Calculated properties

## dissociation of adsorbed cyclo[C(CH₂CH₃)CH₂CH₂CHCHCH] into cyclo[C(CH₂CH₃)CH₂CHCHCHCH]* and H* on Ru(101̄1)
rev-vdW-DF2 results
remark: this method missed its lab check
activation barrier relative to the adsorbed reactant: 0.01 eV
apparent activation barrier, referenced to the gas-phase reactant: -2.83 eV